First-principles data

CaCoGa₄ in Pmma by r²SCAN => Drude plasma energy ħΩ_p 3.63 eV, rms band velocity at the Fermi level 5.67 ×10⁵ m/s, ρλ 22.7 ×10⁻¹⁶ Ω m², smallest principal plasma frequency 3.09 eV, max. plasma freq. 4.30 eV, ρλ product along the best axis 16.0 ×10⁻¹⁶ Ω m²
IrSn₄Sr₂Zn₃ in P4̄m2 by r²SCAN => Drude plasma energy ħΩ_p 4.87 eV, rms band velocity at the Fermi level 7.40 ×10⁵ m/s, ρλ 16.6 ×10⁻¹⁶ Ω m², smallest principal plasma frequency 3.16 eV, max. plasma freq. 5.53 eV, ρλ product along the best axis 13.3 ×10⁻¹⁶ Ω m²
As₃C₃Mo₂V₄ in C2/c by r²SCAN => Drude plasma energy ħΩ_p 3.71 eV, rms band velocity at the Fermi level 3.46 ×10⁵ m/s, ρλ 13.0 ×10⁻¹⁶ Ω m², smallest principal plasma frequency 3.48 eV, max. plasma freq. 3.82 eV, ρλ product along the best axis 11.6 ×10⁻¹⁶ Ω m²
SrYAuSi3 in Fmmm by r²SCAN => Drude plasma energy ħΩ_p 3.22 eV, rms band velocity at the Fermi level 4.95 ×10⁵ m/s, ρλ 24.2 ×10⁻¹⁶ Ω m², smallest principal plasma frequency 2.89 eV, max. plasma freq. 3.58 eV, ρλ product along the best axis 20.5 ×10⁻¹⁶ Ω m²
Ni₂P₂Y in P4/nmm by r²SCAN => Drude plasma energy ħΩ_p 3.98 eV, rms band velocity at the Fermi level 5.32 ×10⁵ m/s, ρλ 17.4 ×10⁻¹⁶ Ω m², smallest principal plasma frequency 3.01 eV, max. plasma freq. 4.38 eV, ρλ product along the best axis 14.0 ×10⁻¹⁶ Ω m²
VRhPt2 in Ama2 by r²SCAN => Drude plasma energy ħΩ_p 3.22 eV, rms band velocity at the Fermi level 2.71 ×10⁵ m/s, ρλ 14.7 ×10⁻¹⁶ Ω m², smallest principal plasma frequency 2.44 eV, max. plasma freq. 3.57 eV, ρλ product along the best axis 12.3 ×10⁻¹⁶ Ω m²
Sr2RuCuN in P4/mmm by r²SCAN => Drude plasma energy ħΩ_p 4.39 eV, rms band velocity at the Fermi level 6.62 ×10⁵ m/s, ρλ 17.6 ×10⁻¹⁶ Ω m², smallest principal plasma frequency 2.32 eV, max. plasma freq. 6.86 eV, ρλ product along the best axis 7.44 ×10⁻¹⁶ Ω m²
Mg8PdCu2 in C2/m by r²SCAN => Drude plasma energy ħΩ_p 6.30 eV, rms band velocity at the Fermi level 9.25 ×10⁵ m/s, ρλ 12.0 ×10⁻¹⁶ Ω m², smallest principal plasma frequency 5.53 eV, max. plasma freq. 6.73 eV, ρλ product along the best axis 10.9 ×10⁻¹⁶ Ω m²
AuIrNiZn₃Zr₃ in P6̄ by r²SCAN => Drude plasma energy ħΩ_p 3.18 eV, rms band velocity at the Fermi level 3.59 ×10⁵ m/s, ρλ 18.8 ×10⁻¹⁶ Ω m², smallest principal plasma frequency 2.50 eV, max. plasma freq. 4.22 eV, ρλ product along the best axis 11.0 ×10⁻¹⁶ Ω m²
Bi₂CuPt₇Sb₂ in I4/mmm by r²SCAN => Drude plasma energy ħΩ_p 4.29 eV, rms band velocity at the Fermi level 4.83 ×10⁵ m/s, ρλ 14.9 ×10⁻¹⁶ Ω m², smallest principal plasma frequency 2.98 eV, max. plasma freq. 4.81 eV, ρλ product along the best axis 12.2 ×10⁻¹⁶ Ω m²
GaLaSb₂ in P6/mmm by r²SCAN+rVV10 => Drude plasma energy ħΩ_p 3.29 eV, rms band velocity at the Fermi level 6.82 ×10⁵ m/s, ρλ 33.8 ×10⁻¹⁶ Ω m², smallest principal plasma frequency 2.26 eV, max. plasma freq. 4.72 eV, ρλ product along the best axis 18.0 ×10⁻¹⁶ Ω m²
NiAs-type nickel polonide by r²SCAN => Drude plasma energy ħΩ_p 6.14 eV, rms band velocity at the Fermi level 6.71 ×10⁵ m/s, ρλ 9.27 ×10⁻¹⁶ Ω m², smallest principal plasma frequency 5.94 eV, max. plasma freq. 6.53 eV, ρλ product along the best axis 7.83 ×10⁻¹⁶ Ω m²